Simulation summary

[PBE] Te (tellurium) (No. 221), neutral oxygen interstitial, 32-atom cell: average DOS within approximately ±0.4 eV of the Fermi level = 0.590 states/eV per atom
[PBE] Sn3Ge6Se2S4Te3 (Cm): mass density = 5.226 g/cm3, average distance from each atom to its closest neighbor = 2.701 angstrom, lattice constant a = 7.092 angstrom, unit cell dimension b = 12.28 angstrom, lattice parameter c = 10.66 angstrom, angle between the a and c axes of the conventional cell = 90.24 deg
[PBE0@PBE] beta-Ge3N4 (P63/m), (0001) surface, 4.6 Å film: calculated energy band gap = 2.30 eV
[PBEsol] B2 nickel monoaluminide (110) surface, 14.2 Å film: average distance from each atom to its closest neighbor = 2.450 angstrom, slab thickness between the outermost nuclei = 12.30 angstrom, shortest nearest-neighbor distance = 2.390 angstrom
[PBE+D3(BJ)] Ca8SCl15 (Cm), close pair: shortest S···S pair distance d_min = 2.120 angstrom
[PBE+D3] BiSbSeTe2 (No. 10), atomically thin sheet, 1 layer (remark: doubtful: it includes the strain energy of another functional's geometry): E_f = -0.18 eV/atom
[MACE-MPA-0 (machine-learned potential)] alpha-titanium tribromide (remark: doubtful: it includes the strain energy of another functional's geometry): E_f = -1.39 eV/atom [experiment: formation enthalpy = -131.5 kcal/mol (BiI3 type, 298 K)]
[PBE] W3Ge2Si4 (No. 139), neutral silicon vacancy (next to 4 Ge, 1 Si and 5 W), 36-atom cell: average DOS within approximately ±0.4 eV of the Fermi level = 0.293 states/eV per atom
[vdW-DF-C09] HfTe2 (P63mc): average DOS within approximately ±0.2 eV of the Fermi level = 0.296 states/eV per atom
[PBEsol] HfTiO4 (P21/m), (010) surface, 5.8 Å film: CBM depth below vacuum = 3.50 eV
[PBE] Ba2SrTi3O9 (No. 99), chlorine on the oxygen site (site 6 of 6), 11.1% Cl: calculated largest eigenvalue gap in the neighborhood of the Fermi level = 1.100 eV, calculated gap between the highest occupied and lowest unoccupied levels = 0.000 eV
[PBE] In2GaAl3As6 (No. 12): average DOS within approximately ±0.4 eV of the Fermi level = 0.385 states/eV per atom
[MACE-MPA-0 (machine-learned potential)] ordered Ge0.125Si0.875 (No. 215), neutral silicon vacancy (next to 4 Si), 32-atom cell, Ge-rich: formation enthalpy = 2.60 eV
[PBEsol] α-cristobalite silica (001) surface, 12.4 Å film: IP = 8.13 eV [experiment: SiO2 (amorphous): ionisation energy = 9.4 eV]
[PBEsol] CoNiSi2 (No. 26) (remark: doubtful: it includes the strain energy of another functional's geometry): E_f = -0.61 eV/atom
[LDA] Fe5Ni3B4 (No. 6) (remark: doubtful: it includes the strain energy of another functional's geometry): E_f = -0.31 eV/atom